r²SCAN on r²SCAN+rVV10 geometries run on Y substituting for Hf paired with an O vacancy at the 180° domain wall on (100) in polar orthorhombic (Pca2₁) HfO₂, with the tetragonal pattern reversed and the polar layers in register, charge +1, defect at (0, 0, 0) and (-0.25, -0.25, 0.25) of the non-polar parent's cell, 3-fold O site, one defect per 51 Å² of wall, wall moving with oxygen crossing the cation plane (remark: not checked against measurements; the wall slides freely from some places; uncorrected for its images' field, which can attract the wall) finished: highest overall energy barrier for domain-wall motion past the defect in the easier direction = 1.304 eV, largest overall uphill energy for the domain wall to get past the defect, harder of the two directions = 1.365 eV
PBEsol on r²SCAN+rVV10 geometries run on pair of scandium atoms replacing aluminum at the 180-degree domain wall on (11-20) in wurtzite AlN, the armchair inversion boundary, charge 0, defect at (0.333, 0.667, 0) and (-0.667, -0.333, 0) of the non-polar parent's cell, one defect per 107 Å² of wall, wall moving held flat (remark: not checked against measurements) finished: highest overall energy barrier for domain-wall motion past the defect in the easier direction = 1.978 eV, largest overall uphill energy for the domain wall to get past the defect, harder of the two directions = 1.978 eV, energy barrier for moving the defect-free domain wall over the same wall area = 1.873 eV
PBEsol on r²SCAN+rVV10 geometries run on Al substituting for Hf paired with an O vacancy at the 180° domain wall on (100) in polar orthorhombic (Pca2₁) HfO₂, with the tetragonal pattern kept and the polar layers in register, charge +1, defect at (0, 0, 0) and (0.25, -0.25, -0.25) of the non-polar parent's cell, 3-fold O site, one defect per 51 Å² of wall, wall moving with oxygen staying in its cation tetrahedron (remark: not checked against measurements; the wall slides freely from some places; the fixed cell favours places midway through a step; depends on the cell's width; uncorrected for its images' field, which can attract the wall) finished: highest overall energy barrier for domain-wall motion past the defect in the easier direction = 0.623 eV, largest overall uphill energy for the domain wall to get past the defect, harder of the two directions = 0.985 eV
r²SCAN+rVV10 run on O vacancy at the 180° domain wall on (010) in polar orthorhombic (Pca2₁) HfO₂, with the tetragonal pattern kept and the polar layers in register, at -1% biaxial strain across the polar axis, charge +2, defect at (0.25, 0.25, 0.25) of the non-polar parent's cell, 4-fold O site, one defect per 53 Å² of wall, wall moving with oxygen staying in its cation tetrahedron (remark: not checked against measurements; the wall slides freely from some places; uncorrected for its images' field, which can attract the wall) finished: highest overall energy barrier for domain-wall motion past the defect in the easier direction = 1.103 eV, largest overall uphill energy for the domain wall to get past the defect, harder of the two directions = 1.103 eV
PBEsol on r²SCAN+rVV10 geometries run on La in place of Hf paired with a vacancy of O at the head-to-tail 90° domain wall on (011) in polar orthorhombic (Pca21) Hf0.5Zr0.5O2, a twin that exchanges b and c, by the operation (a,c,b), cations ordered in planes that alternate along a, charge +1, defect at (0, 0, 0) and (0.25, -0.25, -0.25) of the non-polar parent's cell, 3-fold O site, one defect per 75 Å² of wall, wall moving with oxygen staying in its cation tetrahedron (remark: not checked against measurements; the periodic cell distorts the wall's potential step; the wall slides freely from some places; only estimated from the clean wall's barrier; uncorrected for its images' field, which can attract the wall) finished: highest overall energy barrier for domain-wall motion past the defect in the easier direction = 0.653 eV, largest overall uphill energy for the domain wall to get past the defect, harder of the two directions = 0.653 eV
r²SCAN+rVV10 run on Si in place of Hf at the 180° domain wall on (100) in polar orthorhombic (Pca21) Hf0.5Zr0.5O2, with the tetragonal pattern kept and the polar layers in register, cations ordered in planes that alternate along c, charge 0, defect at (0, 0, 0) of the non-polar parent's cell, one defect per 51 Å² of wall, wall moving with oxygen staying in its cation tetrahedron (remark: not checked against measurements; the defect partly reverses its neighbours; the wall slides freely from some places; the fixed cell favours places midway through a step; depends on the cell's width) finished: highest overall energy barrier for domain-wall motion past the defect in the easier direction = 0.650 eV, largest overall uphill energy for the domain wall to get past the defect, harder of the two directions = 0.664 eV
PBEsol on r²SCAN+rVV10 geometries run on Al substituting for Hf paired with an O vacancy at the 180° domain wall on (010) in polar orthorhombic (Pca2₁) Hf₀.₅Zr₀.₅O₂, with the tetragonal pattern kept and the polar layers in register, cations ordered in planes that alternate along c, charge +1, defect at (0, 0, 0) and (0.25, -0.25, -0.25) of the non-polar parent's cell, 3-fold O site, one defect per 53 Å² of wall, wall moving with oxygen staying in its cation tetrahedron (remark: not checked against measurements; the wall slides freely from some places; uncorrected for its images' field, which can attract the wall) finished: highest overall energy barrier for domain-wall motion past the defect in the easier direction = 0.365 eV, largest overall uphill energy for the domain wall to get past the defect, harder of the two directions = 0.437 eV
r²SCAN+rVV10 run on Sc in place of Ga paired with O in place of N at the 180° domain wall on (10-10) in wurtzite GaN, the zigzag inversion boundary IDB*, charge +1, defect at (0.333, 0.667, 0) and (-0.333, 0.333, 0) of the non-polar parent's cell, one defect per 99 Å² of wall, wall moving held flat (remark: not checked against measurements; the path didn't fully converge; uncorrected for its images' field, which can attract the wall) finished: highest overall energy barrier for domain-wall motion past the defect in the easier direction = 3.726 eV, largest overall uphill energy for the domain wall to get past the defect, harder of the two directions = 3.744 eV
PBEsol on r²SCAN+rVV10 geometries run on a vacancy of O at the 180° domain wall on (100) in polar orthorhombic (Pca21) Hf0.5Zr0.5O2, with the tetragonal pattern kept and the polar layers in register, cations ordered in planes that alternate along c, charge +2, defect at (0.25, 0.75, 0.25) of the non-polar parent's cell, 3-fold O site, one defect per 51 Å² of wall, wall moving with oxygen staying in its cation tetrahedron (remark: not checked against measurements; the defect changes its form as the wall passes; a layer can be half reversed, so the wall's places are only nominal; the periodic cell distorts the wall's potential step; the wall slides freely from some places; the fixed cell favours places midway through a step; depends on the cell's width; a well on the path isn't counted; uncorrected for its images' field, which can attract the wall) finished: highest overall energy barrier for domain-wall motion past the defect in the easier direction = 0.995 eV, largest overall uphill energy for the domain wall to get past the defect, harder of the two directions = 1.051 eV
PBEsol on r²SCAN+rVV10 geometries run on Y substituting for Hf paired with an O vacancy at the 180° domain wall on (100) in polar orthorhombic (Pca2₁) Hf₀.₅Zr₀.₅O₂, with the tetragonal pattern kept and the polar layers in register, cations ordered in planes that alternate along c, charge +1, defect at (0, 0, 0) and (0.25, -0.25, -0.25) of the non-polar parent's cell, 3-fold O site, one defect per 51 Å² of wall, wall moving with oxygen staying in its cation tetrahedron (remark: not checked against measurements; the wall slides freely from some places; the fixed cell favours places midway through a step; depends on the cell's width; uncorrected for its images' field, which can attract the wall) finished: highest overall energy barrier for domain-wall motion past the defect in the easier direction = 0.824 eV, largest overall uphill energy for the domain wall to get past the defect, harder of the two directions = 1.030 eV
r²SCAN on r²SCAN+rVV10 geometries run on Y substituting for Zr paired with an O vacancy at the 180° domain wall on (100) in polar orthorhombic (Pca2₁) ZrO₂, with the tetragonal pattern kept and the polar layers in register, charge +1, defect at (0, 0, 0) and (0.25, -0.25, 0.25) of the non-polar parent's cell, 3-fold O site, one defect per 51 Å² of wall, wall moving with oxygen staying in its cation tetrahedron (remark: not checked against measurements; the defect changes its form as the wall passes; a layer can be half reversed, so the wall's places are only nominal; the wall slides freely from some places; the fixed cell favours places midway through a step; depends on the cell's width; uncorrected for its images' field, which can attract the wall) finished: highest overall energy barrier for domain-wall motion past the defect in the easier direction = 0.659 eV, largest overall uphill energy for the domain wall to get past the defect, harder of the two directions = 0.728 eV
r²SCAN+rVV10 run on associated pair of Mg-on-Al and Hf-on-Al defects in wurtzite AlN, located at the 180° domain wall with wall plane (10-10), the zigzag inversion boundary IDB*, charge 0, defect at (0.333, 0.667, 0) and (-0.667, -0.333, 0) of the non-polar parent's cell, one defect per 93 Å² of wall, wall moving held flat (remark: not checked against measurements) finished: highest overall energy barrier for domain-wall motion past the defect in the easier direction = 3.243 eV, largest overall uphill energy for the domain wall to get past the defect, harder of the two directions = 3.307 eV, energy barrier for moving the defect-free domain wall over the same wall area = 3.109 eV
r²SCAN on r²SCAN+rVV10 geometries run on Sr in place of Hf at the 180° domain wall on (010) in polar orthorhombic (Pca21) HfO2, with the tetragonal pattern kept and the polar layers in register, charge -2, defect at (0, 0, 0) of the non-polar parent's cell, one defect per 53 Å² of wall, wall moving with oxygen staying in its cation tetrahedron (remark: not checked against measurements; the wall slides freely from some places; uncorrected for its images' field, which can attract the wall) finished: highest overall energy barrier for domain-wall motion past the defect in the easier direction = 0.458 eV, largest overall uphill energy for the domain wall to get past the defect, harder of the two directions = 0.460 eV
PBEsol on r²SCAN+rVV10 geometries run on Na_Pb at the 90° head-to-tail (101) DW in tetragonal PbTiO₃, charge -1, defect at (0, 0, 0) of the non-polar parent's cell, one defect per 89 Å² of wall (remark: not checked against measurements; the periodic cell distorts the wall's potential step; uncorrected for its images' field, which can attract the wall; a lower bound) finished: highest overall energy barrier for domain-wall motion past the defect in the easier direction = 0.108 eV, largest overall uphill energy for the domain wall to get past the defect, harder of the two directions = 0.143 eV
r²SCAN+rVV10 run on paired Mg_Ga and O_N substituents at the 180° DW on (10-10) in wz-GaN, the zigzag inversion boundary IDB*, charge 0, defect at (0.333, 0.667, 0) and (-0.333, 0.333, 0) of the non-polar parent's cell, one defect per 99 Å² of wall, wall moving held flat (remark: not checked against measurements) finished: highest overall energy barrier for domain-wall motion past the defect in the easier direction = 3.741 eV, largest overall uphill energy for the domain wall to get past the defect, harder of the two directions = 3.747 eV, energy barrier for moving the defect-free domain wall over the same wall area = 3.439 eV
HSE06 on r²SCAN+rVV10 geometries run on La-for-Hf substitution at the (100)-plane 180° ferroelectric domain wall in o-phase (Pca2_1) HfO₂, with the tetragonal pattern kept and the polar layers in register, charge -1, defect at (0, 0, 0) of the non-polar parent's cell, one defect per 51 Å² of wall, wall moving with oxygen staying in its cation tetrahedron (remark: not checked against measurements; the wall slides freely from some places; the fixed cell favours places midway through a step; depends on the cell's width; uncorrected for its images' field, which can attract the wall) finished: highest overall energy barrier for domain-wall motion past the defect in the easier direction = 0.506 eV, largest overall uphill energy for the domain wall to get past the defect, harder of the two directions = 0.512 eV
HSE06 on r²SCAN+rVV10 geometries run on La substituting for Zr paired with an O vacancy at the 180° domain wall on (100) in polar orthorhombic (Pca2₁) ZrO₂, with the tetragonal pattern reversed and the polar layers in register, charge +1, defect at (0, 0, 0) and (0.25, -0.25, -0.25) of the non-polar parent's cell, 3-fold O site, one defect per 51 Å² of wall, wall moving with oxygen crossing the cation plane (remark: not checked against measurements; the wall slides freely from some places; uncorrected for its images' field, which can attract the wall) finished: highest overall energy barrier for domain-wall motion past the defect in the easier direction = 1.072 eV, largest overall uphill energy for the domain wall to get past the defect, harder of the two directions = 1.289 eV
r²SCAN on r²SCAN+rVV10 geometries run on associated pair of B-on-Al and Sc-on-Al defects in wurtzite AlN, located at the 180° domain wall with wall plane (21-30), an IDB* with a kink every 2½ cells, whose step moves those kinks, charge 0, defect at (0.333, 0.667, 0) and (-0.333, 0.333, -0.5) of the non-polar parent's cell, one defect per 82 Å² of wall (remark: not checked against measurements) finished: highest overall energy barrier for domain-wall motion past the defect in the easier direction = 1.188 eV, largest overall uphill energy for the domain wall to get past the defect, harder of the two directions = 1.339 eV, energy barrier for moving the defect-free domain wall over the same wall area = 1.027 eV
r²SCAN+rVV10 run on nitrogen on the oxygen sublattice at the 90-degree head-to-tail (011) domain wall in Pca21-phase HfO₂, a twin that exchanges b and c, by the operation (a,c,b), charge -1, defect at (0.25, 0.75, 0.75) of the non-polar parent's cell, 3-fold O site, one defect per 74 Å² of wall, wall moving with oxygen staying in its cation tetrahedron (remark: not checked against measurements; the periodic cell distorts the wall's potential step; the wall slides freely from some places; uncorrected for its images' field, which can attract the wall) finished: highest overall energy barrier for domain-wall motion past the defect in the easier direction = 0.199 eV, largest overall uphill energy for the domain wall to get past the defect, harder of the two directions = 0.245 eV
HSE06 on r²SCAN+rVV10 geometries run on Sc in place of Ga paired with Sc in place of Ga at the 180° domain wall on (21-30) in wurtzite GaN, an IDB* with a kink every 2½ cells, whose step moves those kinks, charge 0, defect at (0.333, 0.667, 0) and (-0.667, -0.333, 0) of the non-polar parent's cell, one defect per 87 Å² of wall (remark: not checked against measurements) finished: highest overall energy barrier for domain-wall motion past the defect in the easier direction = 1.242 eV, largest overall uphill energy for the domain wall to get past the defect, harder of the two directions = 1.242 eV, energy barrier for moving the defect-free domain wall over the same wall area = 1.137 eV
r²SCAN+rVV10 run on Al substituting for Zr paired with an O vacancy at the 180° domain wall on (100) in polar orthorhombic (Pca2₁) ZrO₂, with the tetragonal pattern reversed and the polar layers in register, charge +1, defect at (0, 0, 0) and (0.25, -0.25, 0.25) of the non-polar parent's cell, 3-fold O site, one defect per 51 Å² of wall, wall moving with oxygen crossing the cation plane (remark: not checked against measurements; the defect changes its form as the wall passes; a layer can be half reversed, so the wall's places are only nominal; uncorrected for its images' field, which can attract the wall) finished: highest overall energy barrier for domain-wall motion past the defect in the easier direction = 1.063 eV, largest overall uphill energy for the domain wall to get past the defect, harder of the two directions = 1.330 eV